Nb3Ni2Si (Fd-3m) (r2SCAN structure) was studied in LAK + Boltzmann transport with a constant relaxation time (remark: the same calculation in r2SCAN missed its lab check on Hall coefficients for a constant mean free path; may not be converged), where its ordinary Hall coefficient R_0 in the weak-field limit at 295 K (negative for electron-like carriers) equals -0.826 ×10⁻¹⁰ m³/C.